Simulation summary

crystal  symmetry  method  result
tetragonal Ca₄MgZn₅  #123  r2SCAN  optical absorption per unit volume of a small spherical particle in water between 400 and 700 nm 27 μm²/μm³; optical absorption per unit volume of a small spherical particle in water between 700 and 1350 nm 4.3 μm²/μm³
ZrSi2-type hafnium digermanide  -  r2SCAN  optical absorption per unit volume of a small spherical particle in water between 400 and 700 nm 10 μm²/μm³; optical absorption per unit volume of a small spherical particle in water between 700 and 1350 nm 3.6 μm²/μm³
rhombohedral thallic bromide  #148  r2SCAN+rVV10 shifted to the HSE06 gap  calculated offset of the absorption onset above the band gap 0.13 eV; energy at which direct absorption first reaches 10 per micrometre 2.85 eV; α at 589 nm (direct transitions only) 0.00 per μm; ideal PCE at 0.5 μm absorber thickness (direct transitions only) 10.7 %
Li2ZnSiTe4  I-4  r2SCAN+rVV10  splitting of the top two valence bands 0.12 eV
monoclinic PdAu₆In₂  #12  r2SCAN  calculated band-gap energy (incl. SOC) 0.00 eV
orthorhombic CsRbHfO₃  #63  r2SCAN shifted to the HSE06 gap  energy at which direct absorption first reaches 1 per micrometre 5.44 eV; calculated offset of the absorption onset above the band gap 0.62 eV; energy at which direct absorption first reaches 10 per micrometre 6.32 eV; α at 589 nm (direct transitions only) 0.00 per μm; ideal PCE at 0.5 μm absorber thickness (direct transitions only) 0.0 %
CaSn2GeTe4  P2/m  r2SCAN+rVV10 shifted to the HSE06 gap  calculated offset of the absorption onset above the band gap 0.32 eV; energy at which direct absorption first reaches 10 per micrometre 1.23 eV; α at 589 nm (direct transitions only) 86 per μm; ideal PCE at 0.5 μm absorber thickness (direct transitions only) 12.2 %
monoclinic Cu₂AsS₃  #9  r2SCAN  ΔEf -0.22 eV atom⁻¹
orthorhombic Mg₄GaSn₃  #25  r2SCAN  volume 23.8 Å³/atom
rhombohedral Co₂IrPt  #166  r2SCAN  Co local moment 2.13 μB; Ir local moment 0.55 μB; Pt local moment 0.32 μB
Ag3CrO6  Cmc21  r2SCAN  Cr local moment -0.05 μB
tetragonal MnPdPtZn  #119  r2SCAN  EFG Vzz (Mn) -1.65 ×10²¹ V/m²; η of the EFG at Mn 0.00; abs(CQ) for Mn 13.2 MHz; highest Mn NQR frequency 3.95 MHz; EFG Vzz (Pd) 5.74 ×10²¹ V/m²; η of the EFG at Pd 0.00